[r2SCAN+rVV10] CO/SrO-terminated tetragonal SrTiO3(001) (clean), undissociated, 0.83 molecules/nm² (remark: the real surface's reconstruction is left out; a bond of the surface opens): length of the shortest adsorbate-to-surface C-Sr bond = 2.93 angstrom, length of the shortest adsorbate-to-surface O-Sr bond = 2.55 angstrom, length of the shortest adsorbate-to-surface C-Ti bond = 2.52 angstrom, length of the shortest adsorbate-to-surface C-O bond = 1.29 angstrom, maximum adsorption-induced C–O bond length change = 0.160 angstrom